DFT results

## β-gallium sesquioxide (No. 12), Al_{Ga}–Ge_{Ga} center, charge +1, on the Ga site with 6 O at 1.94 to 2.07 Å and the Ga site with 4 O at 1.84 to 1.87 Å, atom: Ge with 4 O at 1.77 to 1.78 Å, part of the defect
r²SCAN results
ground-state Bader charge of Ge: 2.44 e